{"formula": "Ag4TiGeS6", "sg": "No. 1", "xc": "HSE06", "crystal density [g/cm³]": 4.524, "avg. NN distance rNN [Å]": 2.319, "cell length a [Å]": 6.797, "unit cell dimension b [Å]": 6.826, "cell length c [Å]": 6.994, "average bond length from Ge to its 4 closest atoms [Å]": 2.237}